Task: estimate the LDA result for KNa2Au3SbP [R3m].
Answer: bulk modulus B0 38 GPa

Task: estimate the PBEsol result for In3PAsSb [Cm, no. 8].
Answer: bulk modulus B0 54 GPa

Task: estimate the PBEsol result for Cd2PdY3 [P4/mmm, no. 123].
Answer: bulk modulus B0 73 GPa

Task: estimate the PET-MAD-S 1.6 (machine-learned potential) result for V4C3 [Cmmm, no. 65].
Answer: bulk modulus B0 232 GPa

Task: estimate the PBEsol result for W2TaTi [Pmmm, no. 47].
Answer: bulk modulus B0 235 GPa

Q: What does PBEsol give for PtAg5 [Cmmm]?
A: The bulk modulus B0 is 141 GPa.

Task: estimate the PBEsol result for MoW2TaP4 [P3m1, no. 156].
Answer: bulk modulus B0 241 GPa

Q: What does HSEsol give for CoCuAl2 [Imm2]?
A: The bulk modulus B0 is 164 GPa.

Task: estimate the PBEsol result for Ca2Sr2RbCs3As4 [Fmm2, no. 42].
Answer: bulk modulus B0 21 GPa

Q: What does GAM give for ZnHg3SeTe3 [Pmm2, no. 25]?
A: The bulk modulus B0 is 30 GPa.

Q: What does PET-OMAD-S (machine-learned potential) give for In4BiSb3 [P-43m]?
A: The bulk modulus B0 is 39 GPa.

Task: estimate the PET-MAD-S 1.6 (machine-learned potential) result for Ir2Ti2La [I4/mmm, no. 139].
Answer: bulk modulus B0 118 GPa

Q: What does PBEsol give for Ba3GeO5 [P-43m, no. 215]?
A: The bulk modulus B0 is 78 GPa.

Task: estimate the PBEsol result for BeAg2TiSe4 [I-4].
Answer: bulk modulus B0 65 GPa

Q: What does PBEsol give for Zn2HgMgTe2Se2 [C2, no. 5]?
A: The bulk modulus B0 is 49 GPa.

Q: What does PBEsol give for TlAgTe [P-6m2]?
A: The bulk modulus B0 is 37 GPa.

Task: estimate the PBEsol result for Al2PtFe [P4/mmm, no. 123].
Answer: bulk modulus B0 201 GPa

Q: What does LDA give for AlGa4Sb4As [I-4m2, no. 119]?
A: The bulk modulus B0 is 59 GPa.

Task: estimate the PBEsol result for Ca2SnGeTe4 [P2/m].
Answer: bulk modulus B0 45 GPa

Task: estimate the HSE06 result for AgLiO [Cmmm, no. 65].
Answer: bulk modulus B0 81 GPa

Task: estimate the vdW-DF2 result for BaCdOPo [P63mc].
Answer: bulk modulus B0 36 GPa

Q: What does PBEsol give for Al4MgCa [F-43m, no. 216]?
A: The bulk modulus B0 is 61 GPa.

Task: estimate the HSE06 result for Zn3AuIr2 [P4/mmm, no. 123].
Answer: bulk modulus B0 182 GPa

Task: estimate the PET-OMAD-S (machine-learned potential) result for CuPdBa2Sb2 [P-6m2, no. 187].
Answer: bulk modulus B0 50 GPa